Simulation summary

Within rSCAN, cubic niobium cobalt silicide (NbCoSi) (F-43m) is found to have a formation energy per atom of -0.64 eV per atom.

hexagonal cesium lithium sulfide (CsLiS) (P-6m2) was studied in RPA@r²SCAN (remark: doubtful: it includes the strain energy of another functional's geometry), where its formation energy per atom equals -1.41 eV per atom.

Within PBEsol, monoclinic Fe6Co4NiPd intermetallic (C2/m) is found to have a formation energy per atom of 0.05 eV per atom.

Within rSCAN, RbBeSb (P-6m2) (remark: doubtful: it includes the strain energy of another functional's geometry) is found to have a formation energy per atom of -0.33 eV per atom.

In2PSb (P3m1) was studied in PBEsol, where its formation energy per atom equals -0.08 eV per atom.

Within RPA@r²SCAN, orthorhombic niobium tungsten sulfide (NbWS4) (Amm2) is found to have a formation energy per atom of -1.08 eV per atom.

B2 ScCo was studied in PBEsol, where its formation energy per atom equals -0.37 eV per atom.

Within r2SCAN, orthorhombic CsRbLi2Hg2Te4 (Cmm2) is found to have a formation energy per atom of -0.89 eV per atom.

orthorhombic Cs2PtCl2Br2 (Pmm2) was studied in LDA (remark: doubtful: it includes the strain energy of another functional's geometry), where its formation energy per atom equals -1.45 eV per atom.

Within r2SCAN, TiVRu2N2 (Imm2) is found to have a formation energy per atom of -0.60 eV per atom.

monoclinic NbMo3Pd8 intermetallic (C2/m) was studied in HSE06, where its formation energy per atom equals -0.23 eV per atom.

Within r2SCAN, cubic SrPbAlNbO6 (F-43m) is found to have a formation energy per atom of -2.88 eV per atom.